Ti₃Co₃SbTe₃ (R3m) (orbitals: Co Sb Te Ti) was studied in r2SCAN+rVV10, where its share of Te p at the top of a free layer's filled states equals 35 %, its share of Ti s at the top of a free layer's filled states equals 0.0 %, its share of Ti d at the top of a free layer's filled states equals 24 %, its share of Co s at the bottom of a free layer's empty states equals 0.0 %, its share of Co d at the bottom of a free layer's empty states equals 39 % and its share of Sb s at the bottom of a free layer's empty states equals 0.0 %.